{"compound": "fluorite CaF₂", "system": "fluorine self-interstitial (Fᵢ), M_tot = 1 μ_B at q = 0, M_tot = 0 μ_B at q = -1", "method": "DD-r2SCAN", "remark": "such values missed their lab check", "vertical emission energy if radiative (electron capture at charge 0) [eV]": 6.04, "vertical photoionization energy (electron release from charge -1) [eV]": 10.90, "vertical emission energy if radiative (hole capture at charge -1) [eV]": 1.87, "vertical photoionization energy (hole release from charge 0) [eV]": 6.72}
{"compound": "amorphous 1:3:2 indium-gallium-zinc oxide", "system": "Ga atom (bonded to 4 O; 2.74 Å from the defect) at an O vacancy (charge +2; the missing O was bonded to 2 Ga; nearest metals Ga at 1.6 Å, Ga at 2.7 Å, Zn at 2.8 Å, Ga at 3.1 Å and In at 3.5 Å)", "method": "r2SCAN meta-GGA", "remark": "such values missed their lab check; a learned potential made the glass; includes a lasting rearrangement of the glass", "quadrupole coupling C_Q of ⁷¹Ga [MHz]": -7.8, "field-gradient asymmetry η": 0.50}
{"compound": "monoclinic ZrO₂(1̄11) hydroxylated with 2.3 terminal and 2.3 bridging OH plus 2.3 H₂O per nm²", "system": "etch step *Zr + *OH + HCl(g) + H2O(g) → *Zr-Cl + H2O(g) + H2O(g) (HCl turning OH into H2O, with H2O as the proton's relay), periodic slab with a lateral area of 1.33 nm²", "method": "r2SCAN+rVV10", "zero-point correction to the co-adsorption energy of both molecules before reaction [eV]": 0.16, "zero-point correction to the reaction energy (from the separated reactants to the separated products) [eV]": 0.03}
{"compound": "amorphous GeSe2", "system": "reaction Se-Se + HCl → Se-Cl + H-Se of one molecule with one Se-Se bond, at one 2.35 Å bond picked as typical, with the attacked Se bonded to 1 Se and 1 Ge, and the leaving Se to 1 Se and 1 Ge at an angle of 96° to the bond", "method": "r2SCAN+rVV10", "remark": "this method missed its lab check on reaction energies; a learned potential made the glass; the attacked bond doesn't fully break", "free energy of reaction (each gas at 1 bar, 25 °C) [eV]": 0.90, "free energy of reaction (each gas at 1 bar, 400 °C) [eV]": 1.43, "free energy of reaction (each gas at 1 bar, 900 °C) [eV]": 2.11}
{"compound": "one Br atom on suspended 1H-WS₂ monolayer with a closest-spaced top–bottom pair of S vacancies", "method": "rev-vdW-DF2 on r2SCAN+rVV10 geometries", "remark": "r2SCAN+rVV10 missed the one such barrier measured; bonds of the sheet break open; new bonds form within the sheet; an electronic state is unsure; partly strain, at r2SCAN+rVV10's lattice constant", "energy relative to the free atom (at the transition state for passing through) [eV]": 2.11, "energy relative to ½ Br2 (at the transition state for passing through) [eV]": 3.34, "energy relative to an adatom on the pristine sheet (at the transition state for passing through) [eV]": 2.91}
{"compound": "dimerized Si(100) (2×1) fully covered by NH₂/H pairs, one per dimer, with the NH₂ groups in line along one side of the row", "system": "surface N atom (bonded to 2 H and Si, and to Al of the adsorbate; donating an H bond to N; 0.1 Å below the adsorbate-free surface's top heavy atom) beside intact adsorbed AlEt3, surface coverage 0.85 nm⁻²", "method": "r2SCAN+rVV10", "shortest bond length N-H [Å]": 1.02, "longest bond length N-H [Å]": 1.03, "bond length N-Si [Å]": 1.82, "bond length N-Al (to the adsorbate) [Å]": 2.05, "hydrogen-bond length from H to its acceptor (donated to N) [Å]": 2.23}
{"compound": "short-circuited Pt(111)/wurtzite AlN(0001)/Pt(111) capacitor", "system": "8 cation planes thick, fcc Pt strained to fit the film, abrupt single-domain model, with 1 N added for each outermost cation at its top interface, polarized toward the top interface", "method": "r2SCAN+rVV10", "remark": "not checked against measurements; an electrode reconstructed; an electrode reconstructed in the reference capacitor; includes any change in the interface's reconstruction", "energy change from the stoichiometric interface (relative to N2 at 0 K, uncorrected) [eV per N added]": 1.05}
{"compound": "an As vacancy near the interface of Al2O3 on As-terminated In0.5Ga0.5As(001)", "system": "9.7 Å into the In0.5Ga0.5As from interface 1, the upper As-terminated (001) face of In0.5Ga0.5As against Al2O3, at a site bonded to 2 Ga + 2 In, Fermi level at the VBM of In0.5Ga0.5As, against grey As", "method": "HISS", "remark": "one site in one model; not checked against measurements", "formation energy (charge +3) [eV]": 2.60, "formation energy (charge +2) [eV]": 2.74, "formation energy (charge +1) [eV]": 2.32, "formation energy (charge 0) [eV]": 3.30, "formation energy (charge -2) [eV]": 5.63}
{"compound": "Si(110)/SiO₂ system", "system": "Si dangling bond (backed by three Si, a centre of the Pb family) near the interface, 0.9 Å into the Si from interface 1, total charge 0, reaction: Si• + NH3 → Si-NH2 + H", "method": "HSE06 hybrid DFT", "remark": "one path at one site in one model; the bonds that change differ from those named; the released atom ends up bonded, not free; not checked against measurements", "energy of the transition state relative to the neutral dangling bond alone and NH3 in the gas [eV]": 0.95}
{"compound": "rutile TiO₂", "space_group": "P4₂/mnm", "system": "gold substituting for titanium (Au(Ti)), M_tot = 0 μ_B at q = +1, M_tot = 1 μ_B at q = 0", "method": "DD-r2SCAN", "remark": "one charge is never the lowest (negative U); depends on the cell's size; a lower state was found", "mass-weighted displacement ΔQ between the charge states (+1/0) [amu^½ Å]": 2.06, "largest displacement of an atom between the charge states (+1/0) [Å]": 0.14}
{"compound": "AlN", "system": "nitrogen self-interstitial neighboring gallium substituting for aluminum (Nᵢ–Ga(Al)), charge -3, atom: N with 5 Al at 1.77 to 2.03 Å, part of the defect", "method": "HSE06 ΔSCF on r2SCAN geometries", "remark": "such values missed their lab check", "core-level N 1s binding-energy shift (relative to the perfect crystal) [eV]": -3.74}
{"compound": "reaction CH2C(CH2)NC* → CH2CCH2* + CN* on Ni-terminated δ-Ni2Si(100) (axes b < a < c) precovered with 8.6 SiCl per nm²", "system": "simulation cell of 1.05 nm² in the surface plane", "method": "harmonic transition-state theory on rev-vdW-DF2", "remark": "this method missed its lab check on clean surfaces' barriers; the layer has a lower arrangement that the search missed; the layer rearranges into a higher form than its reference, and a lower one may exist", "log10 of the forward rate constant in s⁻¹ (200 °C)": -3.8, "log10 of the forward rate constant in s⁻¹ (300 °C)": -1.2, "log10 of the forward rate constant in s⁻¹ (400 °C)": 0.6}
{"compound": "bare, unpassivated NiSi(010) (space group No. 62, Pnma setting, b shortest)", "system": "surface Ni atom (bonded to 4 Si, and to N of the adsorbate; 0.4 Å above the adsorbate-free surface's top heavy atom) beside intact adsorbed Hf(NEtMe)4, surface coverage 0.44 nm⁻²", "method": "RPBE ΔSCF on r2SCAN+rVV10 geometries", "remark": "its lab check passed, but had no case like this; the thin slab distorts; the surface is metastable, as it has a lower form", "core-level Ni 2p3/2 binding-energy shift (relative to the substrate's own line) [eV]": -0.62}
{"compound": "bulk CdTe (F-43m) in which 6.25% of the tellurium sites are occupied by iodine (impurity density 9.0×10²⁰ cm⁻³)", "system": "regular array of uncharged dopant atoms, r2SCAN+rVV10-optimized cell of the undoped host, spin-orbit effects omitted", "method": "r2SCAN meta-GGA", "remark": "the same calculation in HSE06 missed its lab check; the sampled k-points may miss some valleys", "Fermi level above the valence band edge [eV]": 2.349, "rise of the absorption edge [eV]": 1.276, "optical effective mass of the electrons [m_e]": 0.374, "unscreened plasma energy [eV]": 1.82}
{"compound": "C-type Sc₂O₃", "system": "nitrogen substituting for oxygen neighboring magnesium substituting for scandium (N(O)–Mg(Sc)), lowest-energy configuration for each charge state", "method": "HSE06 hybrid DFT", "remark": "the supercell may bias an open shell's anisotropy; it may have changed its form; not checked against measurements", "transition level above the valence band top at -2% biaxial strain in the (001) plane in the most favourable orientation (+2/+1) [eV]": 1.909}
{"compound": "(101)-oriented α-cristobalite SiO₂ with a single-silanol surface concentration of 4.9 × 10¹⁴ cm⁻²", "system": "B atom (in BBr2; bonded to 2 Br, and to O of the surface) of the adsorbed product of the step O-H* + BBr3 → O-BBr2* + HBr, surface coverage 0.61 nm⁻²", "method": "HSE06 ΔSCF on r2SCAN+rVV10 geometries", "remark": "its lab check passed, but had no case like this; the product may have lower forms", "core-level B 1s binding energy (from the vacuum level of the adsorbate-free surface, calibrated to one measured line) [eV]": 198.83}
{"compound": "(0001) surface of fluorinated α-Al₂O₃, 15.3 F atoms/nm²", "system": "ligand transfer F* + TaCl5 → Cl* + TaFCl4, which hands Cl to a top Al atom (originally bonded to 3 O and 3 F), lateral cell area of 1.37 nm²", "method": "r2SCAN+rVV10", "remark": "a surface atom is also pulled from its site; the product has a lower form", "length of the new Cl-Al bond in the product [Å]": 2.05}
{"compound": "amorphous 3:2:1 indium-gallium-zinc oxide", "system": "Ga atom (bonded to 5 O; 3.15 Å from the defect) at interstitial H (charge +1; as a hydroxyl; nearest metals Ga at 2.4 Å, In at 2.6 Å, Ga at 2.7 Å, Ga at 3.1 Å and Ga at 3.2 Å)", "method": "r2SCAN meta-GGA", "remark": "not checked against measurements; a learned potential made the glass; includes a lasting rearrangement of the glass; without the cell's charged background, about 0.2 eV higher per unit of positive charge; with the core hole its sign may differ", "initial-state Ga 1s binding-energy shift (relative to its element's mean in the defect-free film) [eV]": 0.39, "initial-state Ga 1s binding-energy shift (relative to the same atom without the defect) [eV]": 0.12}
{"compound": "RuSi", "space_group": "Pm3̄m", "system": "osmium diffusing by the vacancy mechanism, Os_Si + V_Si start, lowest-energy pair with Os on the Ru site, rich limits from the elemental phases or spontaneous vacancy formation, competing phases ignored", "method": "PBEsol on r2SCAN geometries", "remark": "the same calculation in r2SCAN missed its lab check; may not be converged with the cell's size; diffusion in real samples may be far faster", "activation energy of diffusion with equilibrium vacancies (Ru-rich) [eV]": 1.35, "activation energy of diffusion with equilibrium vacancies (Si-rich) [eV]": 2.27}
{"compound": "ring-opening of surface-bound cyclo[C(CC)CCHCHCH] into CCHCHCHCCC* on the aluminum/ruthenium-terminated (110) facet of RuAl", "method": "optB88-vdW//rev-vdW-DF2", "remark": "the same calculation in rev-vdW-DF2 missed its lab check", "activation barrier from the adsorbed reactant [eV]": 0.93}
{"compound": "GaN", "system": "boron substituting for gallium neighboring arsenic substituting for nitrogen (B(Ga)–As(N)), charge +4, C1 symmetry, local vibrational mode: the 2nd highest of 5 found about its light atoms", "method": "r2SCAN meta-GGA", "remark": "further local modes may be missing", "share of the mode's kinetic energy (on the defect's B)": 0.65, "share of the mode's kinetic energy (on an N 1.47 Å from the defect's B)": 0.21, "share of the mode's kinetic energy (on an N 1.44 Å from the defect's B)": 0.10, "angle of the motion from the c axis (for the defect's B) [degrees]": 39}
{"compound": "Y₂Si₂O₇ (amorphous)", "system": "one Ne atom, at one cell's bottleneck, in a ring of 2 Y, 2 Si and 4 O atoms, centred 1.53 Å from the nearest atom of the undisturbed glass, closest contact Ne to O 2.32 Å", "method": "r2SCAN on r2SCAN+rVV10 geometries", "remark": "not checked against measurements; a learned potential made the glass; bonds of the glass change", "barrier to permeation (highest point of the easiest path through the glass, relative to the free gas) [eV]": 2.19, "barrier to diffusion (highest point of the easiest path through the glass, relative to the lowest site) [eV]": 2.13}
{"compound": "fluorinated wurtzite ZnO(101̄0) with 11.9 F per nm²", "system": "surface Zn atom (bonded to 2 F and O, and to Cl of the adsorbate; 1.2 Å below the adsorbate-free surface's top heavy atom) beside reacted SiMe3Cl (split into C3H9Si (on F) and Cl (on Zn)), surface coverage 0.75 nm⁻²", "method": "PBEsol ΔSCF on r2SCAN+rVV10 geometries", "remark": "its lab check passed, but had no case like this; the surface is metastable, as it has a lower form; other products may be lower", "core-level Zn 2p3/2 binding-energy shift (relative to the substrate's own line) [eV]": 0.68}
{"compound": "a single Cu adatom at a close-packed step, with Ru in every second site of its edge, of Cu(100)", "method": "r2SCAN+rVV10", "remark": "this method missed its lab check on barriers; the added element's arrangement is assumed", "Ehrlich-Schwoebel barrier by a hop (descent saddle less terrace saddle) [eV]": 0.059}